Calculated properties

Calculations on the inclusion of four hexagonally stacked layers on (111) in AlAs (aluminum arsenide) (#216) (for the pair of interfaces, repeat distance 53 Å) with r²SCAN (remark: not checked against measurements; a shift away from the gap comes only from the repetition) yield a calculated decrease in band gap of 0.012 eV, a valence band edge shift with respect to the perfect crystal of 0.050 eV and an E$_{CBM}$ − E$_{CBM}$(perfect crystal) of 0.038 eV.
With HSE06 on r2SCAN geometries, we obtain for the shifted antiphase boundary on (110) in AlP (aluminum phosphide) (#216) (with a lateral rigid-body shift off the ideal structure, periodically repeated every 30 Å) (remark: not checked against measurements; a shift away from the gap comes only from the repetition) a calculated decrease in band gap of 0.181 eV, a valence band edge shift with respect to the perfect crystal of 0.217 eV and an E$_{CBM}$ − E$_{CBM}$(perfect crystal) of 0.036 eV.
Calculations on the coherent twin boundary on (111) in ZnSe (zinc selenide) (#216) (rotational twin, 3% out-of-plane tensile strain, constant-stress energetics (work against the stress included), periodic array with 34 Å spacing) with TASK on r2SCAN geometries (remark: not checked against measurements; a shift away from the gap comes only from the repetition) yield a calculated decrease in band gap of -0.004 eV, a valence band edge shift with respect to the perfect crystal of 0.003 eV and an E$_{CBM}$ − E$_{CBM}$(perfect crystal) of 0.006 eV.
With HSE06 on r2SCAN geometries, we obtain for the antiphase boundary on (110) in ZnS (zinc sulfide) (#216) (with a lateral rigid-body shift off the ideal structure, periodically repeated every 30 Å) (remark: not checked against measurements) a calculated decrease in band gap of 1.838 eV, a valence band edge shift with respect to the perfect crystal of 1.431 eV, an E$_{CBM}$ − E$_{CBM}$(perfect crystal) of -0.407 eV and a calculated band gap of the perfect crystal of 3.376 eV.